Rh₂Si (Pnma, #62), (011) surface, outer planes as cut: Si2/Rh2/Rh2/Rh2 at depths of 0.0/0.1/1.1/1.4 Å, axes: 5.5 × 3.9 × 7.4 Å by optB88-vdW//rev-vdW-DF2 (remark: not checked against measurements) → work function 4.93 eV
isolated Ru atom adsorbed at the B-type ledge of Pt(111) (triangular microfacet geometry) by transition-state theory on PBEsol (remark: the same calculation in r2SCAN+rVV10 missed its lab check on barriers; the prefactor is assumed, and may be tenfold off) → rate per path of descending the step by exchange (25 °C) 1.8e+07 s⁻¹, rate per path of descending the step by exchange (100 °C) 2e+08 s⁻¹, rate per path of descending the step by exchange (250 °C) 3.1e+09 s⁻¹, rate per path of descending the step by exchange (400 °C) 1.4e+10 s⁻¹